CuAl2-type CuIn2 in I4/mcm, #140 by AM05 → formation energy from the elements -0.02 eV/atom
monoclinic lutetium disilicate in C2/m, #12 by DFT (r2SCAN) → formation energy from the elements -3.49 eV/atom
trigonal Ga2BAs3 in P3m1, #156 by DFT (LDA) → formation energy from the elements -0.04 eV/atom
Cs3FI2 in P-3m1 by hybrid DFT (HSE06) → formation energy from the elements -2.00 eV/atom
rhombohedral lanthanum sulfofluoride in R-3m, #166 by DFT-PBEsol → formation energy from the elements -3.03 eV/atom
monoclinic PbHf10Si in C2/m, #12 by hybrid DFT (HSE06) → formation energy from the elements -0.07 eV/atom
orthorhombic Cu2SO in Fmmm, #69 by r2SCAN+D4 → formation energy from the elements -0.38 eV/atom
rhombohedral CoScH6 in R-3m, #166 by DFT-PBEsol → formation energy from the elements -0.30 eV/atom
LiAgO2 in C2/m by WC (remark: doubtful: it includes the strain energy of another functional's geometry) → formation energy from the elements -0.79 eV/atom
cubic InAu2 in Fd-3m, #227 by PET-OMat-S (machine-learned potential) → formation energy from the elements -0.09 eV/atom
tetragonal PtPdZr4 in P4/mmm, #123 by r2SCAN+SOC → formation energy from the elements -0.64 eV/atom
hexagonal InZnTi4N2 in P-6m2, #187 by hybrid DFT (HSE06) → formation energy from the elements -1.14 eV/atom
cubic Ti3As4 in I-43d, #220 by SG4 → formation energy from the elements -0.71 eV/atom
rhombohedral MgLiTeI in R3m, #160 by DFT-PBEsol → formation energy from the elements -1.06 eV/atom
TaMo2S5Se in P3m1 by HSE06+D3(BJ) → formation energy from the elements -1.08 eV/atom
Sc2GaCu3O6 in C2/m by DFT (r2SCAN) → formation energy from the elements -2.23 eV/atom